Computed values

CaAg5F8 [I-4] was studied in DFT (PBEsol), where its cell length a equals 7.022 Å and its lattice constant c equals 7.972 Å.
Within r2SCAN meta-GGA, Cu substituting for Ag (site 3 of 3) in Ag6Zn6Sn [C2/m] (1 in 12) (remark: doubtful: the cells may differ in a second way, such as a distortion that only some of them made, so their differences needn't come from the stated change) is found to have a cell length a of 10.86 Å, a b-axis lattice constant of 8.763 Å, a lattice constant c of 5.074 Å, a mean dopant-site bond length (CN = 14) of 2.909 Å and a volume change per atom of -0.897 %.
Within DFT (PBEsol), Al5P2AsSb2 [Imm2] is found to have an atomic volume of 24 Å³ per atom.
Ta4Mo4S2Se13I [Cm] was studied in HSE06+D3(BJ), where its mean density of states in a window of roughly ±0.4 eV centred on EF equals 0.315 states/eV per atom.
Within r2SCAN meta-GGA, a neutral V(N) center (site 2 of 3) in In4N3P [P3m1] (simulation box of 32 atoms) is found to have an avg. 1NN radial relaxation around the defect (+ outward, − inward) of -0.036 Å and a greatest distance moved by any host atom of 0.145 Å.
Within HSE06 hybrid DFT, a Ga(In) center (site 5 of 6) in In6PAs2Sb3 [P1] (on 1 of 12 sublattice sites) is found to have a calculated ε(lowest unoccupied) − ε(highest occupied) of 0.000 eV.
Within r2SCAN meta-GGA, a Zn(As) center in a sheet of AsP (on 1 of 16 sublattice sites) is found to have a cell length a of 3.437 Å, a b-axis lattice constant of 5.957 Å, a thickness d from the bottommost to the topmost atom of 2.038 Å, a mean dopant-site bond length (CN = 3) of 2.320 Å and a relative variation of the area per atom of 0.578 %.
Within DFT (PBEsol), Ca2AgCu3P4 [P-4m2] is found to have a reflectance (589 nm) of 41.80 %, an index of refraction n for 589 nm light of 3.442, an index of refraction n for 193 nm light of 1.514 and an extinction coefficient κ (λ = 193 nm) of 1.948.
Within r2SCAN meta-GGA, Si7Ge [Cm] is found to have a mean interatomic distance between silicon and its 4 nearest neighbouring atoms of 2.363 Å and a mean interatomic distance between germanium and its 4 nearest neighbouring atoms of 2.388 Å.
Within r2SCAN meta-GGA, a neutral V(I) center (next to 1 In and 5 Tl) in Tl3In2I5 [C2/m] (simulation box of 30 atoms) is found to have an avg. 1NN radial relaxation around the defect (+ outward, − inward) of -0.145 Å and a greatest distance moved by any host atom of 0.285 Å.
A Pd(Ir) center (site 1 of 2) in TaWIr3Co3 [Amm2] (on 1 of 12 sublattice sites) was studied in r2SCAN meta-GGA (remark: doubtful: the cells may be in different spin or electronic states, so their differences needn't come from the stated change), where its mean density of states in a window of roughly ±0.4 eV centred on EF equals 0.504 states/eV per atom and its net spin magnetic moment per cell equals 11.27 μ_B.
ZrPd2Si2 [Cmc21] was studied in PET-OMAD-S (machine-learned potential), where its formation energy per atom equals -0.9 eV per atom.
Within HLE17, Al5P3As2 [C2] is found to have a hole effective mass mh* harmonically averaged over directions of 0.368 mₑ.
Within r2SCAN meta-GGA, Fe3Ge (110) [Fm-3m] (6.0-Å-thick slab) is found to have a mean density of states in a window of roughly ±0.2 eV centred on EF of 0.685 states/eV per atom, a spin polarization P close to the Fermi level of -55.32 % and a largest local magnetic moment (spin contribution) of 2.774 μ_B.
Within SevenNet-0 (machine-learned potential), a vanadium-for-W substitution in orthorhombic tungsten semicarbide (on 1 of 16 sublattice sites) is found to have a ΔE_sub of -0.6 eV.
IrSn2Pb2 [Pnc2] was studied in DFT-LDA, where its mean density of states in a window of roughly ±0.4 eV centred on EF equals 0.447 states/eV per atom.
Within DFT (PBEsol), Bi4Y3InO12 [P1] (remark: doubtful) is found to have a hole effective mass mh* harmonically averaged over directions of 2.442 mₑ.
Nb3Ir [Pm-3n] was studied in r²SCAN+SOC, where its mean density of states in a window of roughly ±0.4 eV centred on EF equals 0.665 states/eV per atom.
A neutral Ni vacancy (site 1 of 3) in CoNi3Cu2Al6 [Amm2] (24-atom cell, from the pure elements) was studied in PET-OMat-S (machine-learned potential), where its E_f equals 1.3 eV.
Mg4MnSTe4 (100) [I-4] (19.7-Å-thick slab) was studied in HSE06 hybrid DFT, where its largest local magnetic moment (spin contribution) equals 4.543 μ_B.
Cs2NaCrF6 (110) [Fm-3m] (9.2-Å-thick slab) was studied in r2SCAN meta-GGA, where its ionization potential (IP) equals 5.2 eV.
Within r²SCAN-L, a Bi(Zr) center in Zr3O [P6_322] (on 1 of 18 sublattice sites) is found to have a mean density of states in a window of roughly ±0.4 eV centred on EF of 0.696 states/eV per atom.
A Zr(Ta) center in TaSiC2 [P-4m2] (on 1 of 8 sublattice sites) was studied in DFT (PBEsol), where its ΔE_sub equals -0.4 eV.
Sn2CdTe3 [Fmmm] was studied in PET-OMat-S (machine-learned potential), where its atomic volume equals 32 Å³ per atom.
A freestanding sheet of InSiS3 [C2/m] (1L) was studied in PBEsol+D3(BJ), where its CBM effective mass equals 0.47 mₑ.
Ag5Cu3 [R3m] was studied in r2SCAN meta-GGA, where its atomic volume equals 15 Å³ per atom.
indium vanadate-V (001) (4.9-Å-thick slab) was studied in HSE06 hybrid DFT, where its ionization potential (IP) equals 9.2 eV.
Within r2SCAN meta-GGA, Y6GeTe3Se2 [C2/m] is found to have an atomic volume of 27 Å³ per atom.
Ru substituting for Ir in Hf2ZrIrN [Cmcm] (1 in 6) was studied in PET-OMAD-S (machine-learned potential), where its ΔE_sub equals 0.9 eV.
Within r2SCAN meta-GGA, TiNi5 (010) [Cmmm] (21.1-Å-thick slab) is found to have a mean density of states in a window of roughly ±0.2 eV centred on EF of 1.029 states/eV per atom.
Within r2SCAN meta-GGA, an Au(Zn) center (next to 4 Ca and 4 Sr) in SrCa3Zn2 [P4mm] (on 1 of 8 sublattice sites) is found to have a cell length a of 3.752 Å, a lattice constant c of 13.51 Å, a mean dopant-site bond length (CN = 8) of 3.191 Å and a volume change per atom of -0.422 %.
Within r²SCAN+SOC, a neutral In-on-Au antisite in Au3In [Pm-3m] (32-atom cell, Au-rich) is found to have an E_f of 0.6 eV.